Simulation summary

HSE06 gives C on O's site in HfZrO4 (space group Pc) (on the O site with 2 Hf + 2 Zr neighbours at a mean 2.19 Å, net spin 1 μB at charge +5 and 0 μB at charge +4) (remark: it has rearranged away from the named sites; one charge is never the lowest (negative U); an unsure charge correction; a lower structure may be missing) a mass-weighted displacement ΔQ between the charge states (+5/+4) of 2.35 amu^½ Å and a largest displacement of an atom between the charge states (+5/+4) of 0.20 Å.